{"compound": "reaction Ru(PhEt)(chd)* → Ru(cyclo[C(CHCH3)CHCHCHCHCH])(chd)* + H* on Ru(10-11)", "system": "PhEt: ethylbenzene, chd: 1,3-cyclohexadiene", "method": "rev-vdW-DF2", "remark": "this method missed its lab check", "reaction barrier measured from the adsorbed reactant [eV]": 0.44, "ETS relative to the gas-phase reactant [eV]": -1.72}